Simulation summary

AlSb, neutral point defect v_Sb, 32-atom supercell by HSEsol (remark: doubtful) -> theoretical largest energy gap near the Fermi level 0.817 eV, net spin magnetisation per cell 0.500 μ_B, maximum local spin moment 0.024 μ_B [measured: undoped AlSb (cubic, F-43m): band gap 1.62 eV (298 K)]
Ge3Si3N8 (R3) by DFT-LDA -> theoretical largest energy gap near the Fermi level 3.069 eV, theoretical highest occupied to lowest unoccupied eigenvalue gap 3.069 eV
Sr2Si (Pnma), point defect P_Si, x_P = 12.5% by LAK -> theoretical largest energy gap near the Fermi level 0.775 eV, theoretical highest occupied to lowest unoccupied eigenvalue gap 0.000 eV
Al4N3P (P-43m), neutral point defect Ar_i, 64-atom supercell by optB86b-vdW (remark: doubtful: the cells may differ in a second way, such as a distortion that only some of them made, so their differences needn't come from the stated change) -> theoretical largest energy gap near the Fermi level 1.540 eV, theoretical highest occupied to lowest unoccupied eigenvalue gap 1.540 eV
half-Heusler ZrCoBi, neutral point defect Bi_Zr, 48-atom supercell by r²SCAN+rVV10 -> theoretical largest energy gap near the Fermi level 0.429 eV, theoretical highest occupied to lowest unoccupied eigenvalue gap 0.378 eV
Mg3SSeTe (P3m1) by SCAN -> theoretical largest energy gap near the Fermi level 1.996 eV, theoretical highest occupied to lowest unoccupied eigenvalue gap 1.996 eV
In2Ga2SSe3 (P3m1) by PW91 -> theoretical largest energy gap near the Fermi level 0.564 eV, theoretical highest occupied to lowest unoccupied eigenvalue gap 0.564 eV
CdInAlO4 (R3m), neutral point defect v_In, 28-atom supercell by r²SCAN+rVV10 -> theoretical largest energy gap near the Fermi level 1.444 eV, theoretical highest occupied to lowest unoccupied eigenvalue gap 0.000 eV
GeS, point defect Sb_S in a sheet, x_Sb = 6.25% by hybrid DFT (HSE06) (remark: doubtful: the k-mesh, or the interpolation on it, may be too coarse) -> theoretical largest energy gap near the Fermi level 1.352 eV, net spin magnetisation per cell 1 μ_B, maximum local spin moment 0.128 μ_B
Mo2SSe3 (P3m1), neutral point defect v_Se (site 1 of 3), 24-atom supercell by HSE06@PBE -> theoretical largest energy gap near the Fermi level 0.867 eV, theoretical highest occupied to lowest unoccupied eigenvalue gap 0.867 eV
GaAlB2N4 (P3m1), point defect Hg_Ga, site fraction 1/4 by r²SCANh (remark: doubtful) -> theoretical largest energy gap near the Fermi level 2.732 eV, net spin magnetisation per cell 1 μ_B, maximum local spin moment 0.234 μ_B
AlAsN2O (Cc), point defect Hg_Al, site fraction 1/6 by PBE0 -> theoretical largest energy gap near the Fermi level 2.908 eV, theoretical highest occupied to lowest unoccupied eigenvalue gap 1.824 eV, net spin magnetisation per cell 1 μ_B, maximum local spin moment 0.367 μ_B
InP, neutral point defect v_P, 32-atom supercell by RPBE -> theoretical largest energy gap near the Fermi level 0.902 eV, theoretical highest occupied to lowest unoccupied eigenvalue gap 0.000 eV [measured: undoped InP (F-43m): band gap 1.34 eV (298 K)]
Y2Sc2InN5 (R3m) by hybrid DFT (HSE06) -> theoretical largest energy gap near the Fermi level 1.555 eV, theoretical highest occupied to lowest unoccupied eigenvalue gap 1.555 eV
YScAlN3 (P3m1) by rSCAN -> theoretical largest energy gap near the Fermi level 0.730 eV, theoretical highest occupied to lowest unoccupied eigenvalue gap 0.730 eV
InBPSb (R3m), neutral In vacancy, 28-atom cell by rSCAN (remark: doubtful) -> theoretical largest energy gap near the Fermi level 0.614 eV
β-Si3N4 (P63/m), point defect C_N (site 1 of 2), site fraction 1/16 by PBE0@PBE -> theoretical largest energy gap near the Fermi level 2.464 eV, theoretical highest occupied to lowest unoccupied eigenvalue gap 2.381 eV, net spin magnetisation per cell 1 μ_B, maximum local spin moment 0.227 μ_B [measured: undoped Si3N4 (amorphous): band gap 5.0 eV (stoichiometric)]
Hf2ZrTiO8 (Pmm2), point defect F_O (site 2 of 6), site fraction 1/16 by DFT (r2SCAN) -> theoretical largest energy gap near the Fermi level 3.597 eV, theoretical highest occupied to lowest unoccupied eigenvalue gap 0.513 eV
ZrSi5C6 (R3), neutral point defect v_C (site 4 of 4), 24-atom supercell by revPBE -> theoretical largest energy gap near the Fermi level 0.712 eV, theoretical highest occupied to lowest unoccupied eigenvalue gap 0.000 eV
Ba2BiSbO4Cl2 (Amm2), neutral point defect v_O, 30-atom supercell by PBEsol+D3 -> theoretical largest energy gap near the Fermi level 1.693 eV, theoretical highest occupied to lowest unoccupied eigenvalue gap 1.693 eV
Al3AsSb2 (Imm2) by DFT-LDA -> theoretical largest energy gap near the Fermi level 0.934 eV, theoretical highest occupied to lowest unoccupied eigenvalue gap 0.934 eV
BaSrTi2O6 (Amm2), point defect F_O (site 2 of 4), x_F = 8.33% by DFT (PBEsol) -> theoretical largest energy gap near the Fermi level 1.949 eV, theoretical highest occupied to lowest unoccupied eigenvalue gap 0.000 eV [measured: Ba0.5Sr0.5TiO3 (alloy, Pm-3m): optical gap 3.96 eV (film)]
GeSi5N8 (I-4), neutral Ge-on-Si antisite (site 1 of 2), 28-atom cell by DFT (PBE) -> theoretical largest energy gap near the Fermi level 3.688 eV, theoretical highest occupied to lowest unoccupied eigenvalue gap 3.688 eV
ZrSn2S6 (P-3m1) by PBE+D3(BJ) -> theoretical largest energy gap near the Fermi level 0.894 eV, theoretical highest occupied to lowest unoccupied eigenvalue gap 0.894 eV